Calculated properties

Within LAK, Zr$_{2}$WSi$_{2}$ (No. 127) ((001) plane strained biaxially by +2.4%, remaining dimensions unchanged) is found to have a D(E) averaged from about 0.2 eV below to about 0.2 eV above E$_{F}$ of 0.301 states/eV per atom.

Ca2Pd6Ga (C2/m) (+2% uniaxial strain along [100]) was studied in HISS, where its D(E) averaged from about 0.2 eV below to about 0.2 eV above E$_{F}$ equals 0.227 states/eV per atom, its ΔE vs. the undeformed cell equals 1.761 meV per atom and its applied uniaxial stress (σ > 0 for tension) equals 1.575 GPa.

Cu4LiAl (C2/m) (+1% uniaxial strain along [001]) was studied in DFT (PBEsol), where its D(E) averaged from about 0.2 eV below to about 0.2 eV above E$_{F}$ equals 0.292 states/eV per atom, its ΔE vs. the undeformed cell equals 0.410 meV per atom and its applied uniaxial stress (σ > 0 for tension) equals 1.038 GPa.

Within DFT (PBEsol), WRu$_{8}$ (No. 139) (+4.5% shear, axes [001] and [110]) is found to have a D(E) averaged from about 0.2 eV below to about 0.2 eV above E$_{F}$ of 1.078 states/eV per atom, a ΔE vs. the undeformed cell of 21.12 meV per atom and a stress in shear of 11.00 GPa.